cubic NiRbF3, (210) facet, top layer 0.5 F (out of RbF), then NiF1.5 (out of NiF2) and RbF, from the bulk band edges | HSE06 | conduction band minimum below the vacuum level 2.27 eV
Zn0.629Ge0.371Te [F-43m], random alloy | r2SCAN+rVV10 (remark: The cell didn't keep the structure that is given, since its atoms moved up to 1.1 Å from their sites and it was strained by 12%, so its values are those of a distorted form) | mixing energy per atom (ΔE_mix) -19.9 meV/atom | solid-solution interaction parameter W -0.170 eV per shared site | theoretical density 5.57 g/cm³ | deviation from Vegard's law, (V − V_Vegard)/V_Vegard -4.0 %
In4PdSr [Cmcm], neutral missing strontium atom (VSr), Sr-rich | r²SCAN | formation energy of the unrelaxed defect 2.93 eV | net magnetic moment change Δμ 0.0 μ_B
BeSe0.246Te0.754 [F-43m], statistically disordered mixed crystal | r²SCAN | ΔHf -0.56 eV per atom
double perovskite TiZnLa2O6, (001) facet, top layer half a layer of La2O2, then 2 O, ZnTi, 2 O and La2O2, from the bulk band edges | r²SCAN | conduction band minimum below the vacuum level 1.85 eV
Hf3ZrO8 [I-42m], (114) surface, ending in half a plane of O over half a plane of O and HfZr, from the bulk band edges | HSE06 | valence band maximum below the vacuum level 9.03 eV
monoclinic HfO2 [P21/c], strontium incorporated on the hafnium sublattice complexed with barium incorporated on the hafnium sublattice (SrHf–BaHf) | HSE06 | binding energy of the complex for Fermi level in the middle of the gap (energy cost of separating the pair) -0.43 eV | binding energy of the complex for Fermi level at the conduction band minimum (energy cost of separating the pair) -0.43 eV
InLaO3 [P63cm], (In_La + La_In) defect complex, charge: 0 | r²SCAN | site-exchange energy for two neighboring atoms 1.15 eV
LiAsF6 [R-3], silicon incorporated on the arsenic sublattice (SiAs) | r2SCAN with HSE06 band edges (remark: further charges may be stable) | acceptor ionization energy (-1/0) 4.14 eV | charge-state transition level (-1/0) under the CBM 4.23 eV
Cr2ThGe2 [I4/mmm], (101) facet, top layer Ge, then Cr | r²SCAN | workfunction 4.69 eV
HfCs2F6 [P-3m1], sulfur incorporated on the fluorine sublattice (SF) | r2SCAN with HSE06 band edges (remark: further charges may be stable) | charge-state transition level (+1/+3) referenced to the VBM 2.58 eV | charge-state transition level (+1/+3) under the CBM 7.00 eV | charge-state transition level (0/+1) referenced to the VBM 3.74 eV | donor ionization energy (0/+1) 5.83 eV | acceptor ionization energy (-1/0) 5.33 eV | charge-state transition level (-1/0) under the CBM 4.25 eV
beta-Er2Si2O7, neutral missing oxygen atom (VO), Wyckoff 2c, x = 0, y = 0, z = 0.5, oxygen-rich | r²SCAN | formation energy of the unrelaxed defect 6.72 eV | change in total magnetic moment excluding 4f moments 0.0 μ_B